| Crystal | Case | Theory | Remark | Energy per unit length of a shear soliton (FK model) [eV/nm] | E_DW (tensile wall, FK model) [eV/nm] | Tensile soliton width (Frenkel-Kontorova model) [nm] |
|---|---|---|---|---|---|---|
| parallel bilayer WSi2N4 sliding AbBcBbA BcCaCcB → AbBcBbA CaAbAaC (sites lettered from the bottom, anions in capitals) | under +4% biaxial strain, stacking listed bottom to top, anions in uppercase | r2SCAN+rVV10 | not checked against measurements | 1.832 | 2.913 | 9.90 |
| MoSSe homobilayer with atomic sequence Se-Mo-S-S-Mo-Se from the bottom, on the sliding pathway from AbA BcB to AbA CaC | under +4% biaxial strain, stacking listed bottom to top, anions in uppercase | DFT-LDA | not checked against measurements; rough, as the gap is nearly or fully closed | 0.990 | 1.602 | 4.80 |
| a bilayer of GaSe-type GaInS2 (S-Ga-In-S from the bottom) on GaSe-type GaInS2 (S-In-Ga-S from the bottom) sliding from AbbA BccB to AbbA CaaC stacking | sites lettered from the bottom, anions in capitals | optB86b-vdW | not checked against measurements | 0.694 | 1.143 | 5.91 |